compound  space group  method  cell volume per atom [Å³ per atom]
ordered Cd₀.₇₅Hg₀.₂₅Te  P4̄3m  SevenNet-l3i5+D3(BJ) (machine-learned potential)  35